Rb₂Ag₂HfSe₄ (rubidium silver hafnium selenide) (C222) by DFT-HSE06 (remark: doubtful) -> hole mass (harmonic mean over directions) 0.720 m_e
ZrTi₂GeO₈ (Cm) by rigid-ion Morse (force field) -> volume 11.9 Å³ per atom
SrZrTeO₆ (P312) by MACE-MPA-0 (machine-learned potential) -> volume 15.6 Å³ per atom
Na₃Mn₂BiO₆ (sodium manganese bismuth oxide) (C2/m), under 5 GPa pressure by DFT-r2SCAN -> net magnetic moment 0.00 μB per atom
TaS2H (R3m) by rVV10 -> volume 15.5 Å³ per atom
ordered CoPTe₀.₆₂₅Se₀.₃₇₅ (P1) by DFT-PBEsol (remark: doubtful: the gap is so narrow that the bands may be inverted) -> mean electron effective mass 1.47 electron masses
K2AlGaSe4 (P1) by DFT-PBEsol -> theoretical band gap 2.43 eV
Ni-In compound Ni₃In₂ (P-3m1) by DFT-PBEsol -> bulk modulus 129 GPa